| compound | symmetry | functional | average electron effective mass [m₀] |
|---|---|---|---|
| tetragonal LuScO2I2 | P4mm | DFT-LDA | 2.45 |